When a periodic (110) heterostructure of alternating SrTiO3 and CaTiO3 perovskite layers (2 and 2 cation planes in turn, stress-free, space group P-1, pseudocubic axes a ≤ b) is calculated with r2SCAN+rVV10 (remark: this method missed its lab check; omits the quantum motion that keeps real SrTiO3 non-polar), the frequency of the a-polarised soft phonon is 68 cm⁻¹, the frequency of the soft mode polarized along b is 57 cm⁻¹, the ω_soft (E ∥ c) is 84 cm⁻¹, the fraction of the a-axis ionic permittivity due to the soft mode is 0.90, the Δε_soft/ε_ion along b is 0.95 and the ratio of the soft-mode dielectric strength to the ionic permittivity along c is 0.43.

We ran r2SCAN+rVV10 on perovskite BaTiO3 with 1 Zn and 2 Ta both substituting for Ti per 8 formula units (lowest arrangement found, stress-free, space group Cm, pseudocubic axes a ≤ b ≤ c) (remark: this method missed its lab check; the cell is polar, so this may be a frozen ferroelectric's response) and found that its frequency of the a-polarised soft phonon is 106 cm⁻¹, its frequency of the soft mode polarized along b is 89 cm⁻¹, its ω_soft (E ∥ c) is 89 cm⁻¹, its fraction of the a-axis ionic permittivity due to the soft mode is 0.34, its Δε_soft/ε_ion along b is 0.15 and its ratio of the soft-mode dielectric strength to the ionic permittivity along c is 0.15.

When (B, Ta) co-doped anatase TiO2 (1 B_Ti + 1 Ta_Ti in 16 f.u.) (lowest arrangement found, stress-free, space group P1, the ideal anatase cell's axes a ≤ b) is calculated with r2SCAN+rVV10 (remark: this method missed its lab check; the cell is polar, so this may be a frozen ferroelectric's response), the frequency of the a-polarised soft phonon is 262 cm⁻¹, the frequency of the soft mode polarized along b is 258 cm⁻¹, the ω_soft (E ∥ c) is 313 cm⁻¹, the fraction of the a-axis ionic permittivity due to the soft mode is 0.16, the Δε_soft/ε_ion along b is 0.32 and the ratio of the soft-mode dielectric strength to the ionic permittivity along c is 0.13.

We ran LDA on (La, P) co-doped anatase TiO2 (1 La_Ti + 1 P_Ti in 8 f.u.) (lowest arrangement found, stress-free, space group P1, the ideal anatase cell's axes a ≤ b) (remark: the same calculation in r2SCAN+rVV10 missed its lab check; the anatase cell is probably only metastable; the anatase cell is partly reconstructed) and found that its frequency of the a-polarised soft phonon is 74 cm⁻¹.